First-principles data

[GFN1-xTB (tight binding)] diamond cubic Si: Hill shear modulus = 47.00 GPa, VRH Young's modulus = 118.8 GPa, elastic tensor component C11 = 129.3 GPa, elastic tensor component C12 = 61.38 GPa, elastic tensor component C44 = 58.43 GPa, Hill-averaged Poisson ratio = 0.264 [experiment: shear modulus 66.2 GPa, Young's modulus 165 GPa (bulk), C11 167 GPa, C12 65.23 GPa (single crystal, 298 K), C44 79.6 GPa (single crystal, 298 K, adiabatic), Poisson's ratio 0.23 (substrate)]
[PET-OMat-S (machine-learned potential)] TaNb7C2N2 (Pm, monoclinic): Hill shear modulus = 88.74 GPa, VRH Young's modulus = 234.3 GPa, ω_max(Γ) of the simulation cell = 640.3 cm^-1, mixing energy relative to Nb4CN and Ta4CN in the P21/m structure = -0.266 meV per atom, Hill-averaged Poisson ratio = 0.321, speed of sound (longitudinal, polycrystalline) = 6.224 km s⁻¹
[GFN1-xTB (tight binding)] AlIn2GaP4 (Pm, monoclinic): Hill shear modulus = 31.37 GPa, VRH Young's modulus = 82.17 GPa, Hill-averaged Poisson ratio = 0.310, empirically predicted hardness HV = 4.737 GPa, speed of sound (longitudinal, polycrystalline) = 5.387 km s⁻¹, transverse sound velocity vt of the polycrystalline aggregate = 2.829 km s⁻¹
[PET-OMAD-S (machine-learned potential)] Ti3TaNb2C6 (P2/m, monoclinic): Hill shear modulus = 157.6 GPa, VRH Young's modulus = 392.3 GPa, ω_max(Γ) of the simulation cell = 677.1 cm^-1, mixing energy relative to TiTaC2 and TiNbC2 in the P2/m structure = 0.122 meV per atom, Hill-averaged Poisson ratio = 0.244, speed of sound (longitudinal, polycrystalline) = 7.774 km s⁻¹
[PET-OMat-S (machine-learned potential)] RuCoNi2PtAl5 (Amm2, orthorhombic): Hill shear modulus = 71.05 GPa, VRH Young's modulus = 187.3 GPa, ω_max(Γ) of the simulation cell = 363.8 cm^-1, mixing energy relative to RuCoNi3Al5 and RuCoPt3Al5 in the Amm2 structure = 2.322 meV per atom, Hill-averaged Poisson ratio = 0.318, speed of sound (longitudinal, polycrystalline) = 5.820 km s⁻¹
[SevenNet-l3i5 (machine-learned potential)] ordered Hf0.25Zr0.75C (Pm-3m, cubic): Hill shear modulus = 155.5 GPa, VRH Young's modulus = 380.3 GPa, mixing energy relative to HfC and ZrC in the Fm-3m structure = 4.841 meV per atom
[GFN1-xTB (tight binding)] ordered CuBr0.5Cl0.5 (P-4m2, tetragonal): Hill shear modulus = 12.29 GPa, VRH Young's modulus = 34.33 GPa, mixing energy relative to CuCl and CuBr in the F-43m structure = -4.045 meV per atom, Hill-averaged Poisson ratio = 0.397, speed of sound (longitudinal, polycrystalline) = 4.009 km s⁻¹, transverse sound velocity vt of the polycrystalline aggregate = 1.661 km s⁻¹
[MACE-MPA-0 (machine-learned potential)] Ti2PtZn (P4mm, tetragonal): Hill shear modulus = 51.14 GPa, VRH Young's modulus = 136.2 GPa, elastic tensor component C11 = 170.8 GPa, elastic tensor component C12 = 140.3 GPa, elastic tensor component C13 = 108.9 GPa, elastic tensor component C33 = 161.9 GPa
[PET-OMAD-S+D3(BJ) (machine-learned potential)] ordered CdSe0.75S0.25 (P-43m, cubic): Hill shear modulus = 13.47 GPa, VRH Young's modulus = 37.51 GPa, mixing energy relative to CdSe and CdS in the F-43m structure = 3.316 meV per atom, Hill-averaged Poisson ratio = 0.392, speed of sound (longitudinal, polycrystalline) = 3.667 km s⁻¹, transverse sound velocity vt of the polycrystalline aggregate = 1.544 km s⁻¹
[DFT (PBEsol)] Bi4O4TeSe (Cmmm): Hill shear modulus = 37.29 GPa, VRH Young's modulus = 97.34 GPa, ω_max(Γ) of the simulation cell = 452.2 cm^-1, mixing energy relative to Bi2O2Se and Bi2O2Te in the I4/mmm structure = 8.259 meV per atom, Hill-averaged Poisson ratio = 0.305, speed of sound (longitudinal, polycrystalline) = 3.719 km s⁻¹
[DFT (PBEsol)] cubic SrSnO3: Hill shear modulus = 95.31 GPa, VRH Young's modulus = 238.2 GPa, elastic tensor component C11 = 310.4 GPa, elastic tensor component C12 = 82.72 GPa, elastic tensor component C44 = 84.63 GPa, Hill-averaged Poisson ratio = 0.250
[SevenNet-0+D3(BJ) (machine-learned potential)] LaY5Nb2O14 (C2/m, monoclinic): Hill shear modulus = 73.57 GPa, VRH Young's modulus = 187.3 GPa, ω_max(Γ) of the simulation cell = 825.8 cm^-1